Calculated properties

Calculations on zinc-blende AlP with PBEsol+D3(BJ) yield a harmonic mean of the directional hole effective masses of 0.342 mₑ.

With r2SCAN, we obtain for half-Heusler TiNiGe (external pressure of 6 GPa) a harmonic mean of the directional hole effective masses of 0.802 mₑ.

Calculations on Al3PAsSb [Imm2] with TPSS yield a harmonic mean of the directional hole effective masses of 0.264 mₑ.

With rSCAN, we obtain for ScInN2 [P-4m2] a harmonic mean of the directional hole effective masses of 1.126 mₑ.

Calculations on MgO [Fm-3m] (-1.6% uniaxial strain along [001]) with PBEsol yield a harmonic mean of the directional hole effective masses of 0.842 mₑ, a strain energy E_s of 2.172 meV/atom and a stress along the uniaxial loading direction (positive for tension) of -4.534 GPa.

Experimentally, ZnO (P63mc) has a hole mass of 0.59 m_e (wurtzite, single value). With PBE, we obtain for wurtzite ZnO [P63mc] a harmonic mean of the directional hole effective masses of 0.439 mₑ.

With PBE, we obtain for antiperovskite K3BrO a harmonic mean of the directional hole effective masses of 1.274 mₑ.

In experiments on unstrained BAs (cubic, F-43m), the shear modulus is 128 GPa and the Young's modulus is 388 GPa (single crystal). Calculations on cubic BAs (biaxial ε_∥ = -1.6%, (111) plane) with PBEsol yield a harmonic mean of the directional hole effective masses of 0.239 mₑ, an isotropic shear modulus μ (Hill approximation) of 134.4 GPa, a Hill Young's modulus E_H of 313.7 GPa, a strain energy E_s of 8.425 meV/atom and a mean in-plane stress σ_∥ (positive = tensile) of -6.366 GPa.

With PBE, we obtain for antifluorite Na2O (uniaxially strained by -3% along [001]) (remark: doubtful) a harmonic mean of the directional hole effective masses of 1.378 mₑ.

With PBEsol, we obtain for O3-NaRhO2 (biaxial ε_∥ = -1.5%, (0001) plane) a harmonic mean of the directional hole effective masses of 3.619 mₑ, a strain energy E_s of 4.884 meV/atom and a mean in-plane stress σ_∥ (positive = tensile) of -4.688 GPa.

In the lab, ZnTe (F-43m) at ambient pressure shows a hole mass of 0.65 m_e (298 K). Calculations on hexagonal ZnTe [P63mc] (external pressure of 3 GPa) with PBEsol+D3(BJ)+SOC yield a harmonic mean of the directional hole effective masses of 0.188 mₑ.

Calculations on LiF [Fm-3m] (+1.5% uniaxial strain along [001]) with WC (remark: doubtful) yield a harmonic mean of the directional hole effective masses of 2.260 mₑ.

Calculations on InAlN2 [R3m] (biaxial ε_∥ = +1.6%, (0001) plane) with PBEsol yield a harmonic mean of the directional hole effective masses of 0.319 mₑ, a strain energy E_s of 6.616 meV/atom and a mean in-plane stress σ_∥ (positive = tensile) of 5.100 GPa.

With PBEsol, we obtain for ScAlN2 [P-4m2] (biaxial ε_∥ = -0.75%, (100) plane) a harmonic mean of the directional hole effective masses of 1.864 mₑ, a strain energy E_s of 1.499 meV/atom and a mean in-plane stress σ_∥ (positive = tensile) of -2.480 GPa.

Calculations on cubic K2SiF6 [Fm-3m] with PBE (remark: doubtful) yield a harmonic mean of the directional hole effective masses of 6.278 mₑ.

With PBE, we obtain for Ag2AlGaTe4 [I-4] a harmonic mean of the directional hole effective masses of 0.161 mₑ, an isotropic shear modulus μ (Hill approximation) of 17.01 GPa, a Hill Young's modulus E_H of 45.00 GPa, a Γ-point frequency of the computational cell's topmost phonon branch of 288.1 cm⁻¹, an E_mix (ref. AgGaTe2 and AgAlTe2, both I-42d) of 0.723 meV/atom and a ν_H of 0.323.

With PBE, we obtain for tetragonal rutile SnO2 (biaxial ε_∥ = +1.5%, (001) plane) a harmonic mean of the directional hole effective masses of 1.488 mₑ, a strain energy E_s of 4.347 meV/atom and a mean in-plane stress σ_∥ (positive = tensile) of 3.837 GPa.

With WC, we obtain for Ca2AsBr [R-3m] a harmonic mean of the directional hole effective masses of 0.545 mₑ.

Calculations on B2NP [P3m1] (biaxial ε_∥ = -1.5%, (0001) plane) with GFN1-xTB (tight binding) yield a harmonic mean of the directional hole effective masses of 0.367 mₑ, a strain energy E_s of 6.597 meV/atom and a mean in-plane stress σ_∥ (positive = tensile) of -8.113 GPa.

When CaF2 (Fm-3m) is measured, the shear modulus is 42.4 GPa (fluorite, 298 K, isotropic average), the Young's modulus is 110.7 GPa (273.1 K, Hill average of single-crystal constants), the C11 is 164.4 GPa (cubic, single crystal, 298 K) and the C12 is 43.98 GPa (single crystal, 298 K). Calculations on CaF2 [Fm-3m] with PBEsol yield a harmonic mean of the directional hole effective masses of 1.901 mₑ, an isotropic shear modulus μ (Hill approximation) of 42.10 GPa, a Hill Young's modulus E_H of 108.8 GPa, an elastic constant C11 of 166.0 GPa and an elastic constant C12 of 48.18 GPa.

With PBEsol, we obtain for BGaP2 [R3m] a harmonic mean of the directional hole effective masses of 0.260 mₑ, an isotropic shear modulus μ (Hill approximation) of 80.32 GPa, a Hill Young's modulus E_H of 194.4 GPa, an elastic constant C11 of 212.0 GPa and an elastic constant C12 of 51.93 GPa.

With optB86b-vdW, we obtain for Li2SiN2 [I4/mmm] a harmonic mean of the directional hole effective masses of 1.320 mₑ.

Calculations on HfAlCN [P3m1] with r2SCAN+D3(BJ)-ATM yield a harmonic mean of the directional hole effective masses of 0.292 mₑ.

With LDA, we obtain for rock-salt SrO [Fm-3m] (+1.5% biaxial strain in the (001) plane) a harmonic mean of the directional hole effective masses of 0.800 mₑ, a strain energy E_s of 4.857 meV/atom and a mean in-plane stress σ_∥ (positive = tensile) of 3.212 GPa.

With r2SCAN, we obtain for Li3As [P63/mmc] a harmonic mean of the directional hole effective masses of 0.549 mₑ.

Calculations on NaCl-type BaS (biaxial ε_∥ = +0.75%, (111) plane) with PBEsol yield a harmonic mean of the directional hole effective masses of 0.548 mₑ, an isotropic shear modulus μ (Hill approximation) of 25.71 GPa, a Hill Young's modulus E_H of 64.79 GPa, a strain energy E_s of 0.725 meV/atom and a mean in-plane stress σ_∥ (positive = tensile) of 0.531 GPa.

Calculations on YGaN2 [P-4m2] (biaxial ε_∥ = +0.75%, (110) plane) with PBE yield a harmonic mean of the directional hole effective masses of 1.402 mₑ.

Calculations on vacancy-ordered double perovskite Cs2SnCl6 ((001) biaxial strain, ε_∥ = +1%, ε_⊥ = 0) with PBEsol (remark: doubtful) yield a harmonic mean of the directional hole effective masses of 1.751 mₑ.

With PBEsol, we obtain for GaAl2N3 [I4/mmm] a harmonic mean of the directional hole effective masses of 0.731 mₑ.

Calculations on In2AlPAs2 [I-4m2] with PBE yield a harmonic mean of the directional hole effective masses of 0.080 mₑ.

Calculations on Na8SO3 [Pm-3m] with PBEsol (remark: doubtful) yield a harmonic mean of the directional hole effective masses of 3.851 mₑ.

Calculations on hexagonal La2O3 [P-3m1] (uniaxially strained by -3.6% along [0001]) with PBEsol yield a harmonic mean of the directional hole effective masses of 1.660 mₑ, a strain energy E_s of 5.828 meV/atom and a stress along the uniaxial loading direction (positive for tension) of -3.113 GPa.